DFT results

Within PET-OMat-S (machine-learned potential), Al10 Ta1 W1 (P312) is found to have a formation energy per atom of -0.16 eV atom⁻¹. Within GGA-PBEsol, Cl2 I1 Rb1 (P63/mmc) (using the KICl2 cell parameters) is found to have a theoretical E_g^dir of 2.115 eV. Ge11 Sn5 (P3m1) was studied in GGA-PBEsol, where its atomic volume equals 26.4 Å3/atom. Within MACE-MPA-0 (machine-learned potential), tetragonal SrZrO3 (I4/mcm) is found to have a formation energy per atom of -3.39 eV atom⁻¹. Experiment gives SrZrO3 (Pnma) a formation enthalpy of -1778.2 kJ/mol (298 K). Within r²SCAN, Ru1 V4 W1 (P4/mmm) is found to have a phonon resistivity ρ_ph perpendicular to c at T = 300 K of 7.521 μΩ cm, a c-axis ρ_e-ph at 300 K of 12.39 μΩ cm, a total EPC strength λ of 0.288 and an electron mean free path λ (300 K) of 11.68 nm. C3 Ge2 Si5 (I-4m2) was studied in PET-OMat-S (machine-learned potential), where its atomic volume equals 14.1 Å3/atom. Cl4 Mg1 Na2 (Cmmm) was studied in PBEsol+D3(BJ), where its average electronic part of the relative permittivity equals 2.518 and its long-wavelength index of refraction (isotropic average) equals 1.587. As measured, Cl4 Mg1 Na2 (Pbam) has a refractive index of 1.6 (at 589 nm, greatest principal value). AcAg2BSe2S2 (C2) was studied in AM05, where its theoretical E_gap equals 0.40 eV. C1 Pb1 V2 (P63/mmc) was studied in AM05, where its N(E) within ~0.2 eV of E_F equals 0.618 states/eV per atom. Ca1 Pt4 Y1 Zn2 (P-6m2) was studied in BLYP, where its formation energy per atom equals -1.05 eV atom⁻¹. Cs2NaFeCl6 double perovskite (Fm-3m) (+0.75% shear strain between [001] and [110]) was studied in B1WC, where its magnetization M equals 0.50 μB per atom. Within M05-2X, Ba2ScBiO6 (R-3) (+1% biaxial strain in the (0001) plane) is found to have a theoretical E_gap of 6.80 eV.